First-principles data

Q: What does r²SCAN give for Lu₂TaNbO₈ (P2)?
A: The mean bond length at the Lu site for 8-fold coordination is 2.330 Å.

Task: estimate the PBEsol result for LuScTaNbO₈ (P2).
Answer: mean bond length at the Lu site for 8-fold coordination 2.422 Å and mean bond length at the Sc site for 8-fold coordination 2.377 Å

Task: estimate the PBEsol result for LaLuTa₂O₈ (P2).
Answer: mean bond length at the Lu site for 8-fold coordination 2.371 Å and mean bond length at the La site for 8-fold coordination 2.458 Å